DFT results

Ru(CO)4* on H-precovered Ru(0001), 9.8 H nm⁻², surface cell area 1.02 nm²
functional: optB88-vdW//rev-vdW-DF2
remark: the same calculation in rev-vdW-DF2 missed its lab check on clean surfaces; it may split as it lands; an adsorbed state may be short-lived
change in adsorption energy from the clean surface (positive if weaker): 0.57 eV

MoO2Br2 on the (110) surface of molybdenum precovered with 3.6 C2H5 species per nm², surface cell area 1.12 nm²
functional: RPBE//rev-vdW-DF2
remark: the same calculation in rev-vdW-DF2 missed its lab check on clean surfaces; the layer rearranges into a higher form than its reference, and a lower one may exist; it may split as it lands
change in adsorption energy from the clean surface (positive if weaker): 1.25 eV

H* on EtCp-precovered Ir(111) (2.5 EtCp/nm²), surface cell area 1.61 nm²
functional: r2SCAN+rVV10//rev-vdW-DF2
remark: the same calculation in rev-vdW-DF2 missed its lab check on clean surfaces; the clean surface's cell may differ in width
change in adsorption energy from the clean surface (positive if weaker): 0.06 eV

AlH(CH3)2 adsorbed on Al/Ni-terminated NiAl(110) precovered with 8.5 CO per nm², 0.94 nm² cell
functional: optB88-vdW//rev-vdW-DF2
remark: the same calculation in rev-vdW-DF2 missed its lab check on clean surfaces; it binds differently on the clean surface
change in adsorption energy from the clean surface (positive if weaker): 0.69 eV

AlI3 adsorbed on Al-terminated θ-CuAl2(001) precovered with 3.8 (Cp) per nm², surface cell area 1.83 nm²
functional: RPBE//rev-vdW-DF2
remark: the same calculation in rev-vdW-DF2 missed its lab check on clean surfaces; the surface itself rearranges; an adsorbed state may be short-lived; the search may have missed a lower arrangement of the layer; the clean surface's cell may differ in width; it binds differently on the clean surface
change in adsorption energy from the clean surface (positive if weaker): 1.09 eV

CoCl adsorbed on the Si-precovered (15.4 nm⁻²), Co/Si-terminated (100) surface of CoSi, surface cell area 1.56 nm²
functional: optB88-vdW//rev-vdW-DF2
remark: the same calculation in rev-vdW-DF2 missed its lab check on clean surfaces; the surface itself rearranges; the layer rearranges into a higher form than its reference, and a lower one may exist; an adsorbed state may be short-lived; the layer is metastable; the clean surface's cell may differ in width
change in adsorption energy from the clean surface (positive if weaker): -0.44 eV

atomic H adsorbed on Si-terminated CoSi2(111) precovered with 1.3 Co(Cp) per nm², surface cell area 1.49 nm²
functional: rev-vdW-DF2
remark: this method missed its lab check on clean surfaces; the clean surface's cell may differ in width
change in adsorption energy from the clean surface (positive if weaker): 0.06 eV

HCO adsorbed on Rh(111) precovered with 7.9 O per nm², 1.01 nm² cell
functional: r2SCAN+rVV10//rev-vdW-DF2
remark: the same calculation in rev-vdW-DF2 missed its lab check on clean surfaces; the layer rearranges into a higher form than its reference, and a lower one may exist; an adsorbed state may be short-lived; the search may have missed a lower arrangement of the layer; the slab's lower magnetic state isn't used
change in adsorption energy from the clean surface (positive if weaker): 0.97 eV